Calculated properties

formula, symmetry, case, functional, remark, result
Sn₄TaSe₁₀, #164, "Te_Se defect (site 2 of 5), 1 in 30", r2SCAN+D3(BJ), -, lattice constant a 3.770 Å; lattice constant c 31.30 Å; mean distance from the doped site to its 3 nearest neighbours 2.871 Å; change in volume per atom 0.930 %
LiNbO3-type ZnGeO3, R3c, "As substituting for Zn, 1 in 8", r2SCAN meta-GGA, -, lattice constant a 5.072 Å; lattice constant c 13.22 Å; mean distance from the doped site to its 3 nearest neighbours 2.050 Å; change in volume per atom 3.544 %
AlLiNiSc, #44, -, r2SCAN meta-GGA, -, lattice constant a 4.348 Å; lattice constant b 4.352 Å; lattice constant c 6.151 Å; density 3.926 g/cm³; mean distance to the nearest neighbour 2.662 Å; mean distance from Li to its 8 nearest neighbours 2.663 Å
triclinic CuWO4, P-1, "Hf substituting for Cu, 1 in 4", r2SCAN meta-GGA, not the ground state, lattice constant a 4.751 Å; lattice constant b 4.933 Å; lattice constant c 5.810 Å; mean distance from the doped site to its 4 nearest neighbours 2.044 Å; change in volume per atom 1.990 %
ordered Cd₀.₆Zn₀.₄S, #44, -, HSE06 hybrid DFT, -, lattice constant a 4.010 Å; lattice constant b 20.12 Å; lattice constant c 5.733 Å; density 4.512 g/cm³; mean distance to the nearest neighbour 2.413 Å; shortest distance between two atoms 2.351 Å
Rb2NaCrF6, Fm-3m, "Sr substituting for Rb, 1 in 6", r2SCAN meta-GGA, -, lattice constant a 8.386 Å; mean distance from the doped site to its 12 nearest neighbours 2.843 Å; change in volume per atom -0.243 %
ilmenite-type ZnSiO3, R-3, "Se substituting for Zn, 1 in 8", r2SCAN meta-GGA, -, lattice constant a 4.783 Å; lattice constant c 13.96 Å; mean distance from the doped site to its 3 nearest neighbours 1.977 Å; change in volume per atom 2.874 %
Al₂BP₃, #8, "Si_Al defect (site 1 of 4), 1 in 24", r2SCAN meta-GGA, -, lattice constant a 18.84 Å; lattice constant b 3.619 Å; lattice constant c 6.398 Å; mean distance from the doped site to its 4 nearest neighbours 2.247 Å; change in volume per atom -0.560 %
MoGaO₄F, #129, -, DFT (PBEsol), -, lattice constant a 6.781 Å; lattice constant c 3.987 Å; density 4.504 g/cm³; mean distance to the nearest neighbour 1.815 Å; shortest distance between two atoms 1.763 Å
V4ZnAlC2, Amm2, -, r2SCAN meta-GGA, -, lattice constant a 13.04 Å; lattice constant b 2.897 Å; lattice constant c 5.017 Å; density 5.609 g/cm³; mean distance to the nearest neighbour 2.181 Å; mean distance from V to its 3 nearest neighbours 2.002 Å
TiRuFeAl, F-43m, "Cu substituting for Ru, 1 in 8", DFT (PBEsol), -, lattice constant a 5.902 Å; mean distance from the doped site to its 8 nearest neighbours 2.580 Å; change in volume per atom -0.425 %
trigonal Se, -, "Ag_Se defect, 3.7% Ag", r2SCAN+D3(BJ), -, lattice constant a 4.232 Å; lattice constant c 5.022 Å; mean distance from the doped site to its 2 nearest neighbours 2.611 Å; change in volume per atom -3.558 %
Zn₂CdBeS₄, #8, -, r2SCAN meta-GGA, -, lattice constant a 25.23 Å; lattice constant b 3.789 Å; lattice constant c 6.596 Å
Ta₂CN, #187, -, r2SCAN meta-GGA, -, lattice constant a 2.991 Å; lattice constant c 11.48 Å
NiRh₃La₂As₄, #115, "Ge_As defect (site 3 of 3), 12.5% Ge", r2SCAN meta-GGA, -, lattice constant a 4.375 Å; lattice constant c 9.633 Å; mean distance from the doped site to its 5 nearest neighbours 2.502 Å; change in volume per atom 0.277 %
VMoRu, P4/nmm, -, r2SCAN meta-GGA, -, lattice constant a 3.031 Å; lattice constant c 9.277 Å; density 9.665 g/cm³; mean distance to the nearest neighbour 2.556 Å; shortest distance between two atoms 2.514 Å
ordered AgCl₀.₅Br₀.₅, #42, -, HSE06 hybrid DFT, -, lattice constant a 11.77 Å; lattice constant b 12.42 Å; lattice constant c 7.192 Å; density 4.184 g/cm³; mean distance to the nearest neighbour 2.630 Å; shortest distance between two atoms 2.586 Å
Zr₈C₅N₃, #166, "P_C defect (site 1 of 3), 20% P", r2SCAN meta-GGA, -, lattice constant a 6.708 Å; lattice constant c 16.49 Å; mean distance from the doped site to its 6 nearest neighbours 2.474 Å; change in volume per atom 5.360 %
Nb₂TiZnO₈, #3, "Cd_Zn defect, 1 in 4", r2SCAN meta-GGA, -, lattice constant a 4.722 Å; lattice constant b 5.713 Å; lattice constant c 4.991 Å; mean distance from the doped site to its 4 nearest neighbours 2.189 Å; change in volume per atom 1.598 %
Bi2Sn3As6, Cm, "Pb substituting for Sn (site 3 of 3), 1 in 9", DFT (PBEsol), -, lattice constant a 7.128 Å; lattice constant b 4.115 Å; lattice constant c 18.67 Å; mean distance from the doped site to its 6 nearest neighbours 2.988 Å; change in volume per atom 0.577 %
ZnGaInO₄, #160, "Cr_In defect, 1 in 4", r2SCAN meta-GGA, -, lattice constant a 3.277 Å; lattice constant c 25.66 Å; mean distance from the doped site to its 6 nearest neighbours 2.046 Å; change in volume per atom -2.391 %
Ga₂PdRhLa, #119, -, r2SCAN meta-GGA, -, lattice constant a 4.248 Å; lattice constant c 10.59 Å
LiNaSiH₆, #149, -, r2SCAN meta-GGA, -, lattice constant a 4.652 Å; lattice constant c 4.665 Å
FeMnSi₂, #123, -, r2SCAN meta-GGA, -, lattice constant a 3.885 Å; lattice constant c 2.737 Å
BaP₃, #12, "As_P defect (3-fold site), 1 in 24", r2SCAN meta-GGA, -, lattice constant a 11.78 Å; lattice constant b 7.714 Å; lattice constant c 4.799 Å; mean distance from the doped site to its 3 nearest neighbours 2.324 Å; change in volume per atom 0.560 %
GeS₂, #7, -, DFT (PBEsol), -, lattice constant a 6.796 Å; lattice constant b 22.56 Å; lattice constant c 6.796 Å; β of the conventional cell 107.4 °
HgNaPO₄, #63, "Si_P defect, 1 in 4", r2SCAN meta-GGA, -, lattice constant a 5.883 Å; lattice constant b 9.404 Å; lattice constant c 6.483 Å; mean distance from the doped site to its 4 nearest neighbours 1.627 Å; change in volume per atom 0.824 %
Ba3FeSn2O9, P-3m1, "Sr substituting for Ba (site 2 of 2), 1 in 9", r2SCAN meta-GGA, -, lattice constant a 5.742 Å; lattice constant c 7.047 Å; mean distance from the doped site to its 12 nearest neighbours 2.832 Å; change in volume per atom -0.669 %
Nb₂Ta₅C₇, #166, "vanadium substitutional on tantalum (site 2 of 3), 6.67% V", r2SCAN meta-GGA, -, lattice constant a 3.153 Å; lattice constant c 54.01 Å; mean distance from the doped site to its 6 nearest neighbours 2.199 Å; change in volume per atom -0.729 %
hP12-WB₂, #194, "Co_W defect, 1 in 16", r2SCAN meta-GGA, -, lattice constant a 3.003 Å; lattice constant c 13.95 Å; mean distance from the doped site to its 10 nearest neighbours 2.351 Å; change in volume per atom -0.590 %
TmZnSn2, P4/nmm, -, DFT (PBEsol), -, lattice constant a 4.358 Å; lattice constant c 9.386 Å; density 8.789 g/cm³; mean distance to the nearest neighbour 2.955 Å; shortest distance between two atoms 2.810 Å
Ni₂Zr₃Sc₂, #12, -, r2SCAN meta-GGA, -, lattice constant a 11.09 Å; lattice constant b 3.299 Å; lattice constant c 8.178 Å; density 5.773 g/cm³; mean distance to the nearest neighbour 2.621 Å; β of the conventional cell 112.4 °